{"compound": "cubic carbon (110) deposited on hexagonal CaIn₂P₂ (0001)", "method": "r2SCAN+rVV10", "d_min (film–substrate) [Å]": 2.28}
{"compound": "AlGaN (Al fraction 0.1875)/InGaN (In fraction 0.0625) heterojunction grown on Al₀.₁₈₇₅Ga₀.₈₁₂₅N(101̄0)", "method": "HSE06 with spin–orbit coupling", "remark": "this method failed a lab check: barrier for holes", "valence band lineup (Al₀.₁₈₇₅Ga₀.₈₁₂₅N measured from In₀.₀₆₂₅Ga₀.₉₃₇₅N) [eV]": -0.229}
{"compound": "Sc10Pb4N3", "space_group": "I4/mmm", "method": "r2SCAN", "ΔEf [eV/atom]": -1.14}
{"compound": "orthorhombic strontium pyrotantalate (010)/cubic iridium triphosphide (110) heterojunction", "method": "r2SCAN+rVV10 with HSE06 band edges", "valence band lineup (Sr₂Ta₂O₇ measured from IrP₃) [eV]": -3.84, "conduction band lineup (Sr₂Ta₂O₇ measured from IrP₃) [eV]": -0.183}
{"compound": "orthorhombic silver(III) oxide (010) deposited on rhombohedral lanthanum aluminate (112̄0), fit 2", "method": "r2SCAN+rVV10", "work of interfacial separation [J m-2]": 2.16, "d_min (film–substrate) [Å]": 1.97, "interface dipole potential [eV]": 0.186}
{"compound": "rhombohedral Sc₃Hf₅N₈", "space_group": "R3̄m", "method": "r2SCAN", "V/N [Å3/atom]": 11.5}
{"compound": "Amm2 BaTiO3(100) on P63/mmc WS2(0001)", "method": "r2SCAN+rVV10", "work of interfacial separation [J m-2]": 0.554, "d_min (film–substrate) [Å]": 3.44}
{"compound": "Pd2TiIn", "space_group": "Fm-3m", "method": "r2SCAN", "net magnetic moment μ [μB/atom]": 0.00}